* rhombohedral Bi2Te3 (R-3m), Pd in an interstitial position: DD-RSH-CAM d_NN(Pd–Te) at q = 0 2.66 Å
* w-AlN, complex formed by an Al monovacancy and Zr incorporated on the Al sublattice, q = -2: DFT-r2SCAN Bader charge of one N atom 1.6 Å from the defect center -2.02 e, Bader charge of one N atom 1.8 Å from the defect center -2.30 e, average net Bader charge of 2 nitrogen atoms at a distance of 2.7 Å from the defect centre -2.23 e, average net Bader charge of 2 aluminum atoms at a distance of 2.7 Å from the defect centre 2.39 e, average net Bader charge of 2 nitrogen atoms at a distance of 3.0 Å from the defect centre -2.32 e, average net Bader charge of 3 aluminum atoms at a distance of 3.4 Å from the defect centre 2.40 e
* unsupported (110) nanosheet of 2 cation layers taken from the Pbcn polymorph of GeO2 (isostructural with α-PbO2), Miller indices referred to a 4.3 × 5.3 × 4.8 Å cell, clean surface: r²SCAN+rVV10 (remark: not checked against measurements) mean nearest-neighbor cation–anion distance in cation layer 1 from the surface (two-face average) 1.862 Å
* aqueous [Ba(C10H12N2O8)(H2O)2]²⁻, roughly dodecahedral, singlet, ligand bound by 2 amine N and 4 carboxyl O; ligand, in any protonation state: ethylenediaminetetraacetate: B3LYP-D4/C-PCM with no outer waters length of the shortest bond between Ba and a carboxyl O of the ligand 2.682 Å, maximum bond length d(Ba–O) to the ligand's carboxyl oxygen 2.800 Å, shortest amine N–Ba bond 2.943 Å, d_max(Ba–N_amine) 2.959 Å, shortest Ba–O(water) distance 2.854 Å, longest Ba–OH2 bond length 2.945 Å
* the reaction Al(CH3)F* → AlF* + CH3* on Al-terminated D023-ZrAl3(110): rev-vdW-DF2 breaking Al-C bond distance at the TS 2.55 Å, abs(ν_imag) at the TS, rigid slab 63 cm^-1, net atomic Bader charges summed over the adsorbate in the transition state -0.82 e, E_ZPE(TS) − E_ZPE(IS) -0.01 eV
* reaction Cu(dmap)2* → Cu(dmap)* + dmap* on Al/Cu-terminated θ-CuAl2(101), dmap: 1-dimethylamino-2-propoxide: optB88-vdW//rev-vdW-DF2 (remark: this method puts whole depositions too far uphill; a bond is so stretched that an adsorbate may be little more than its pieces) energy of reaction with all species adsorbed separately -1.38 eV
* gaseous Cr(CO)5(NH3), name: amminepentacarbonylchromium: ωB97M-V//ωB97X-D3(BJ) (remark: not checked against measurements; far from the other functionals; the double hybrid and the other functionals disagree) IE_ad 6.80 eV
* the gas-phase reaction NiCl2(NH3) → NiCl2 + NH3: a collision-limit estimate on ωB97M-V//PBE0-D3(BJ) (remark: not checked against measurements) log10 of an upper bound on the high-pressure rate constant in s⁻¹ at 200 °C 3.0, log10 of an upper bound on the high-pressure rate constant in s⁻¹ at 300 °C 5.2, log10 of an upper bound on the high-pressure rate constant in s⁻¹ at 400 °C 6.8
* gas-phase conversion of TaI5 to Ta(PH2)I4 via protonolysis by PH3 with release of HI: transition-state theory with Eckart tunneling on r²SCAN-D4//ωB97X-D3(BJ) (remark: the same calculation in ωB97M-V missed its lab check on rates) log10 of the high-pressure-limit rate constant (cm³ molecule⁻¹ s⁻¹) at 100 °C -23.0, log10 of the high-pressure-limit rate constant (cm³ molecule⁻¹ s⁻¹) at 200 °C -21.0, log10 of the high-pressure-limit rate constant (cm³ molecule⁻¹ s⁻¹) at 300 °C -19.6, log10 of the high-pressure-limit rate constant (cm³ molecule⁻¹ s⁻¹) at 400 °C -18.6
* aluminum diffusing along a symmetric Σ3 (112)[1-10] tilt boundary in FCC rhodium: DFT-r2SCAN (remark: this method missed its lab check) segregation energy, E_seg, with respect to the most stable bulk site in Rh (negative for attraction) -0.09 eV
* oxygen vacancy (V_O) close to the interface between amorphous ZrO2 and amorphous SiO2, distance to interface 2 = 0.6 Å, in a-ZrO2, nearest neighbors 1 × Si, 2 × Zr: TASK (remark: one site in one model; shallow levels aren't counted; the defect moves or rebonds away from this site; includes a wider rearrangement of the stack; a lower structure may be missing) stable charge state q at E_F = E_V (amorphous ZrO2) 2 e, stable charge state at the CBM of amorphous ZrO2 -2 e
* aqueous oxidation of the Si-Si bond of SiF3-SiF3 (a cluster model of silicon) by peracetic acid, reactants plus 3 explicit H2O, etchant conc. 1 M, multistep oxidative route: ωB97M-V/SMD//B3LYP-D4 (remark: this method missed its lab check; no saddle was found, so a constrained structure stands in for it) ΔG(separated reactants → TS4) at 25 °C (H transfer with Si–O bond breaking) -4.5 kJ mol⁻¹
* B1-phase AlN with Sr occupying 4.17% and Zr occupying 4.17% of cation sites, zero pressure, one Al44Sr2Zr2N48 SQS: r²SCAN+rVV10 (remark: the same calculation in HSE06 missed its lab check) calculated energy band gap (counting any defect levels) 2.91 eV
* bilayer of GaSe-type GaInS2 (S-In-Ga-S from the bottom) on GaSe in AbbA AccA stacking, site letters run upward, cations lowercase and anions uppercase, layers constrained to equal in-plane lattice constants: HSE06-D3(BJ) on r²SCAN+rVV10 geometries (remark: not checked against measurements) dipole potential step (upper vacuum relative to lower vacuum) 376.6 mV
* gaseous ZrCp(NMe2)2, name: (cyclopentadienyl)bis(dimethylamido)zirconium: G0W0@ωB97X-D3(BJ)//ωB97X-D3(BJ) (remark: not checked against measurements) negative of the energy of occupied level 19 relative to vacuum, counted from the highest, degenerate levels grouped 19.6 eV, negative of the energy of occupied level 20 relative to vacuum, counted from the highest, degenerate levels grouped 22.5 eV, negative of the energy of occupied level 21 relative to vacuum, counted from the highest, degenerate levels grouped 26.6 eV, negative of the energy of occupied level 22 relative to vacuum, counted from the highest, degenerate levels grouped 26.7 eV, negative of the energy of occupied level 23 relative to vacuum, counted from the highest, degenerate levels grouped 26.8 eV, negative of the energy of occupied level 24 relative to vacuum, counted from the highest, degenerate levels grouped 34.8 eV
* C1 N1 Ti2 (I41/amd), Ir incorporated on the N sublattice, alloy with ordered site occupancies: RPBE on r²SCAN geometries (remark: not checked against measurements) defect formation energy of dissolved Ir, chemical potentials set by bulk Ir and N2 6.97 eV
* SnF4 bulk phase (I4/mmm), etch reaction SnF4(s) + 2 HCOOH(g) → SnF2(HCOO)2(g) + 2 HF(g): HSE06-D3(BJ)//r²SCAN+rVV10 (remark: only r2SCAN+rVV10 has a lab check's verdict) overall ΔE per removed atom 1.30 eV
* Al(N(CH3)2)2(C5H5)* → Al(N(CH3)2)(C5H5)* + N(CH3)2* on RuAl(110) (Al/Ru termination): harmonic transition-state theory on optB88-vdW//rev-vdW-DF2 (remark: the same calculation in rev-vdW-DF2 missed its lab check on barriers) log10 of the reactive sticking coefficient at 300 °C 0.0
* amorphous In-Ga-Zn oxide (In:Ga:Zn = 2:3:1), O atom (bonded to 1 In, 1 Ga and 1 Zn; 3.76 Å from the defect) at an O vacancy holding one H (charge +1; as H on metal; the missing O was bonded to 1 In, 2 Ga and 1 Zn; nearest metals Ga at 2.0 Å, Zn at 2.1 Å, In at 2.3 Å, Ga at 2.4 Å and Ga at 3.4 Å): DFT-r2SCAN (remark: not checked against measurements; a learned potential made the glass; includes a lasting rearrangement of the glass; without the cell's charged background, about 0.2 eV higher per unit of positive charge; with the core hole its sign may differ) initial-state O 1s binding energy relative to the average for oxygen in the defect-free film -0.47 eV, initial-state O 1s core-level binding energy shift relative to the same atom in the defect-free structure 0.07 eV
* P substituting for Ni at the coincidence interface of Pnma NiSi(010) with Ta-terminated WC-type TaN(0001), one solute atom per 1.42 nm², matched at 5:19 surface cells, rotated by 7.4°, TaN strained by 3.5% and -3%: RPBE (remark: the same calculation in r2SCAN missed its lab check; an idealized interface, with no sites tried inside the TaN; the conductor would break within itself first) Rice-Wang change in work of separation per solute atom, solute on the TaN fracture surface (negative if embrittling) -2.05 eV
* Hf1 O4 Zr1 (P21), Cr in an interstitial position, alloy with ordered site occupancies: DFT-HSE06 (remark: a lower state may be missing; a further charge may be stable; this method missed its lab check) maximum stable charge state, q_max 5 e, lowest stable charge state q -2 e
* Mo(PF3)6 adsorbed on Si-terminated tetragonal MoSi2(112) precovered with 1.2 N(CH3)2 per nm², 1.65 nm² cell: RPBE//rev-vdW-DF2 (remark: the same calculation in rev-vdW-DF2 missed its lab check on clean surfaces) energy of adsorption (negative = exothermic) 0.41 eV, shift in adsorption energy vs. the clean surface (positive if weaker) 0.07 eV
* rhombohedral LaAlO3, vanadium incorporated on the Al sublattice, net spin moment: 2 μB for charge 0, 3 μB for charge -1: DFT-HSE06 (remark: such values missed their lab check) luminescence band width at 0 K for capture of a hole by the defect with charge -1 0.55 eV
* MgAl2O4 spinel (Fd-3m), Pb incorporated on the Mg sublattice: DD-RSH-CAM luminescence band width at 300 K for capture of a hole by the defect with charge 0 0.77 eV
* hydroxylated m-HfO2(-111) slab with 2.3 singly coordinated and 2.3 bridge-bonded OH groups per nm² of surface, C atom (bonded to 2 H and 2 C; one of 2 alike) of intact adsorbed butanal, surface coverage 0.76 nm⁻²: HSE06 ΔSCF on r²SCAN+rVV10 geometries (remark: not checked against measurements; a bond of the surface opens) core-level C 1s binding-energy shift (relative to C bonded to 2 H and 2 C in gaseous butanal, a mean over 2 such atoms) -1.34 eV
* WC (P-6m2), Ge migration by the vacancy mechanism, on C's site, paired with a vacancy of C: optB86b-vdW on r²SCAN geometries (remark: not checked against measurements) E_b(solute–vacancy), with E_b > 0 for attraction 0.22 eV
* 4H-SiC, complex formed by Sc incorporated on the Si sublattice and P incorporated on the Si sublattice, global-minimum configuration found for each charge state: DFT-HSE06 (remark: not checked against measurements) relaxation volume of the defect with charge 0 6.9 Å^3, biaxial strain coefficient of the formation energy, (001) plane, tensile strain positive, charge state q = 0 -241 meV/%, rate of change of the formation energy with uniaxial-stress tensile strain along [100], q = 0, lowest value over orientations -119 meV/%, dE_f/dε for uniaxial stress ∥ [100] (ε > 0 in tension, q = 0, max. over orientations) -82 meV/%
* am-InGaZnO4, Zn atom (bonded to 4 O; 3.75 Å from the defect) at an O vacancy holding one H (charge -1; as H on metal; the missing O was bonded to 2 Ga and 1 Zn; nearest metals Ga at 1.5 Å, Ga at 1.5 Å, Zn at 2.0 Å, Zn at 3.8 Å and In at 3.8 Å): HSE06 on r²SCAN geometries (remark: such values missed their lab check; a learned potential made the glass; metals trap two of the electrons, and in HSE06 such forms are almost never as stable as charge +1) QCC C_Q for Zn-67 26.6 MHz
* amorphous In-Ga oxide (In:Ga = 1:5), O atom (bonded to 3 Ga at 1.86 to 2.20 Å), defect-free, quenched sample 8: LAK on r²SCAN geometries (remark: such values missed their lab check; a learned potential made the glass) C_Q (e²qQ/h) of ¹⁷O 3.15 MHz
* aqueous cleavage of the Si-O bond of Si-OH at a bridgehead of the cage Si(OSiH2O)3SiH (a cluster model of SiO2) by acid hydrolysis with H3O⁺, associative pathway, 3 additional explicit waters, etchant concentration 1 mol/L: r²SCAN-D4/SMD//B3LYP-D4 (remark: this method missed its lab check; probably too high, as the hydronium must stay beside the bond) effective activation Gibbs energy at 25 °C (maximum rise above the lowest preceding minimum, reactants included) 80.0 kJ mol⁻¹, log10 of the Eyring rate constant per bond (s⁻¹) at 25 °C and 1 M etchant -1.2
* amorphous phase of In-Ga-Zn-O with 3:2:1 cation stoichiometry, O atom (bonded to 3 In and 1 Ga; 2.83 Å from the defect) at an O vacancy holding one H (charge +1; as H on metal; the missing O was bonded to 2 In and 1 Ga; nearest metals Ga at 1.8 Å, In at 2.2 Å, In at 2.3 Å, In at 3.6 Å and Ga at 3.7 Å): DFT-r2SCAN (remark: not checked against measurements; a learned potential made the glass; without the cell's charged background, about 0.2 eV higher per unit of positive charge; with the core hole its sign may differ) initial-state O 1s binding energy relative to the average for oxygen in the defect-free film 0.97 eV, initial-state O 1s core-level binding energy shift relative to the same atom in the defect-free structure 0.34 eV
* Al1 Rh1 (Pm-3m), Os diffusing by the vacancy mechanism, from Os_Al plus V_Al, ground-state pair has Os moved to the Rh sublattice, rich-limit chemical potentials from the elements or vanishing vacancy formation energy, competing compounds neglected: RPBE on r²SCAN geometries (remark: the same calculation in r2SCAN missed its lab check; an upper bound; diffusion in real samples may be far faster) E_a for diffusion, equilibrium c_v, Rh-rich 1.72 eV, E_a for diffusion, equilibrium c_v, Al-rich 3.31 eV